Calculated properties

| compound | symmetry | method | result |
|---|---|---|---|
| BaYAuTe3 | Cmcm | r2SCAN+rVV10 | bulk modulus 43 GPa |
| Zr₄CN₃ | Pm3̄m | r²SCAN | heat of formation -1.74 eV per atom |
| GeSiO₄ | I4̄ | AFQMC on cohesion (with the RPA's size correction) | AFQMC cohesive energy 5.74 eV per atom; fraction of the cohesive energy due to electron correlation 34 % |
| Fe3Ta2Mo2O12 | P1 | r2SCAN+U | heat of formation -2.24 eV per atom |